{"compound": "the reaction Si2H6* → SiH3SiH2* + H* on Si-terminated hexagonal MoSi2(10-11)", "method": "RPBE//rev-vdW-DF2", "remark": "not checked against measurements; a bond is so stretched that an adsorbate may be little more than its pieces", "surface reaction energy ΔE, each adsorbate in its own cell [eV]": -0.65}